Calculated properties

Task: estimate the r²SCAN-L result for Pb2HgSnTeSe3 (space group Pm, monoclinic) (remark: doubtful: it includes the strain energy of another functional's geometry).
Answer: excess enthalpy over a mechanical mixture of P2/m Pb2HgSnTe4 and P2/m Pb2HgSnSe4 -4.076 meV per atom